LAK on r2SCAN geometries gives a Ga atom (with a share of the trapped electrons; neighbours O at 1.85, 1.86 and 1.86 Å; nearest metal Ga at 2.41 Å; 3.45 Å from the defect) at interstitial H (charge -1; as a hydroxyl; nearest metals Ga at 2.3 Å, Zn at 2.5 Å, Ga at 2.7 Å, Zn at 2.8 Å and Ga at 2.9 Å) in amorphous oxide of Ga and Zn in the atomic ratio 2:1 (remark: such values missed their lab check; a learned potential made the glass; metals trap two of the electrons) a C_Q(⁷¹Ga) of 13.3 MHz and a quadrupolar asymmetry parameter ηQ of 0.77.
LAK on r2SCAN geometries gives a Ga atom (bonded to 4 O; 2.37 Å from the defect) at interstitial H (charge -1; as a hydroxyl; nearest metals Ga at 2.4 Å, In at 2.6 Å, Ga at 2.7 Å, Ga at 2.9 Å and Ga at 2.9 Å) in amorphous oxide of In and Ga in the atomic ratio 1:5 (remark: such values missed their lab check; a learned potential made the glass; metals trap two of the electrons, and in HSE06 such forms are almost never as stable as charge +1) a C_Q(⁷¹Ga) of 14.1 MHz.
LAK on r2SCAN geometries predicts that a Ga atom (bonded to 5 O; 2.24 Å from the defect) at an O vacancy (charge +2; the missing O was bonded to 3 Ga; nearest metals Ga at 1.6 Å, Ga at 2.1 Å, Ga at 2.2 Å, Ga at 3.1 Å and Ga at 3.3 Å) in Ga2O3 in the amorphous phase (remark: such values missed their lab check; a learned potential made the glass; includes a lasting rearrangement of the glass) has a C_Q(⁷¹Ga) of 13.9 MHz.
DFT (r2SCAN) predicts that a Ga atom (bonded to 4 O; 2.63 Å from the defect) at an O vacancy (charge 0; the missing O was bonded to 2 Ga and 1 Zn; nearest metals Ga at 1.6 Å, Zn at 1.7 Å, Ga at 2.2 Å, Ga at 2.6 Å and In at 3.3 Å) in In-Ga-Zn oxide (amorphous, 1:4:1 metal atomic ratio) (remark: such values missed their lab check; a learned potential made the glass) has a C_Q(⁷¹Ga) of -17.6 MHz and a quadrupolar asymmetry parameter ηQ of 0.87.
DFT (r2SCAN) gives a Ga atom (bonded to 4 O; 3.25 Å from the defect) at interstitial H (charge -1; as a hydroxyl; nearest metals Ga at 2.3 Å, Ga at 2.4 Å, Ga at 2.4 Å, Zn at 2.7 Å and Ga at 3.1 Å) in amorphous Ga-Zn oxide (Ga:Zn = 5:1) (remark: such values missed their lab check; a learned potential made the glass; metals trap two of the electrons; includes a lasting rearrangement of the glass) a C_Q(⁷¹Ga) of 21.6 MHz and a quadrupolar asymmetry parameter ηQ of 0.30.